Task: estimate the GGA-PBEsol result for a neutral Ba interstitial in rock-salt BaS [Fm-3m] (32-atom cell, S-rich).
Answer: formation energy E_f 7.04 eV

Q: What does PET-OMat-S (machine-learned potential) give for a neutral missing Ge atom in HfSnGe₂O₈ [C222, no. 21] (relative to the pure elements, supercell of 36 atoms)?
A: The formation energy E_f is 9.89 eV.